First-principles data

A defect pair of C on the N site and C on the Si site in beta-Si3N4 (charge state +2, C1 symmetry, close to Cs) was studied in HSE06 at r2SCAN's lattice, where its ⟨d(C–N)⟩ (2 neighbors, defect C with the smaller minimum C–N distance) equals 1.365 Å and its d(C–N) (3rd shortest bond at the defect) equals 1.437 Å.